Sc2ZrIr2 (P-3m1)
functional: r2SCAN
reflectance (450 nm): 50 %
reflectance (550 nm): 53 %
reflectance (633 nm): 52 %
reflectance (650 nm): 51 %